Simulation summary

## rock-salt CsF (space group Fm-3m), -0.8% uniaxial strain along [001]
LDA results
theoretical minimum vertical band gap: 5.466 eV

## rhombohedral RbK2LaBr6 (space group No. 146), -1% equibiaxial strain in (0001)
GGA-PBEsol results
theoretical minimum vertical band gap: 4.188 eV

## YSI (space group R-3m)
HSE06+D3(BJ) results
theoretical minimum vertical band gap: 3.715 eV

## tetragonal Al4SnSiS2 (space group No. 82)
DD-RSH-CAM results
theoretical minimum vertical band gap: 1.807 eV

## rhombohedral SrCdAsI (space group No. 166), +1% equibiaxial strain in (0001)
HSE06+D3(BJ) results
theoretical minimum vertical band gap: 1.473 eV
E(ε) − E(0): 1.507 meV per atom
direction-averaged in-plane stress σip (positive for tension): 0.772 GPa

## monoclinic PtCl2Br2 (space group No. 10)
HSE06+D3(BJ) results
remark: doubtful
theoretical minimum vertical band gap: 1.910 eV

## stannite Cu2ZnGeS4 (space group I-42m)
HISS results
theoretical minimum vertical band gap: 2.374 eV
measured: band gap = 2.25 eV (stannite, 300 K, direct)

## tetragonal InGa4P5 (space group No. 119)
GGA-PBEsol results
theoretical minimum vertical band gap: 1.309 eV

## monoclinic potassium fluoroselenite (KSeO2F) (space group No. 11), -0.8% [100] uniaxial strain
MN15 results
theoretical minimum vertical band gap: 7.200 eV

## CaBeGe (space group F-43m)
evGW0@r2SCAN results
theoretical minimum vertical band gap: 2.150 eV

## LiYOS (space group P4/nmm)
HSE results
theoretical minimum vertical band gap: 4.080 eV

## Fr2HfF6 (space group P-3m1)
r2SCAN+D3(BJ)-ATM results
theoretical minimum vertical band gap: 7.843 eV